MgSn3N4 in No. 221 / PBEsol / lowest optical phonon at the zone centre (negative if imaginary) 106.7 cm⁻¹
RhCu2 in Cmcm / r2SCAN+rVV10 / density of states within about 0.2 eV of the Fermi level 1.001 states/eV per atom